Simulation summary

PET-OMAD-S (machine-learned potential) predicts that PbSi2Ge3 [C222] (+1.5% biaxial strain in the (010) plane) has a volume of 24.5 Å3/atom.

HSE06@PBE predicts that trigonal GaAlN₂ [P3m1] ((0001) in-plane biaxial strain of +1%) has a theoretical Eg of 4.01 eV.

PBEsol gives orthorhombic MgZn₂S₃ [Pmn2₁] (lattice fixed to that of MgCd₂S₃) a harmonic average of the effective mass of holes over crystal directions of 0.450 mₑ.

HSE06@PBE predicts that orthorhombic Hf₂SnGeO₈ [Cmmm] ((001) in-plane biaxial strain of -0.5%) has a theoretical Eg of 3.83 eV.